DFT results

Q: What does LDA give for Ga2Sb2SeTe5 [Pm, No. 6]?
A: The density of states N(E) averaged over approximately EF ± 0.2 eV is 0.332 states/eV per atom.

Task: estimate the r²SCAN+rVV10 result for Ga4Pb [P4/nbm, No. 125].
Answer: density of states N(E) averaged over approximately EF ± 0.2 eV 0.428 states/eV per atom

Q: What does PBEsol give for Mn3GaN [Pm-3m]?
A: The density of states N(E) averaged over approximately EF ± 0.2 eV is 0.668 states/eV per atom, the spin polarization ratio near the Fermi energy is -29.65 % and the maximum site-projected spin moment is 0.867 μ_B.
Experimentally, it has an ordered moment of 2.34 μB (cubic, for Mn, 4.2 K).

Task: estimate the WC result for a sheet of PbSnNF (-1.2% biaxial strain in its plane) (remark: doubtful: it relaxed to a cell whose proportions differ from the given one's by over 8%).
Answer: density of states N(E) averaged over approximately EF ± 0.2 eV 0.491 states/eV per atom, strain energy 1.671 meV per atom and average in-plane stress (tensile positive) -0.619 N/m

Task: estimate the LDA result for MoWGeSi3 [Cm, No. 8] ((001)-plane biaxial strain: +1%).
Answer: density of states N(E) averaged over approximately EF ± 0.2 eV 0.122 states/eV per atom

Q: What does r²SCAN give for B2 NiAl [Pm-3m] (+2% uniaxial strain along [111])?
A: The density of states N(E) averaged over approximately EF ± 0.2 eV is 0.395 states/eV per atom and the average Fermi velocity is 7.466 10⁵ m/s.

Task: estimate the PBE result for BiAuLi2 [F-43m, No. 216].
Answer: density of states N(E) averaged over approximately EF ± 0.2 eV 0.130 states/eV per atom

Q: What does optB86b-vdW give for nickel (Ni)?
A: The density of states N(E) averaged over approximately EF ± 0.2 eV is 1.662 states/eV per atom, the average Fermi velocity is 2.806 10⁵ m/s, the spin polarization ratio near the Fermi energy is -79.43 %, the VRH shear modulus G is 96.45 GPa, the polycrystalline Young's modulus (Hill) is 250.9 GPa and the elastic stiffness constant C11 is 288.6 GPa.
As measured, Ni (Fm-3m) has a shear modulus of 76 GPa (typical value), a Young's modulus of 210 GPa (approximate) and a C11 of 261 GPa.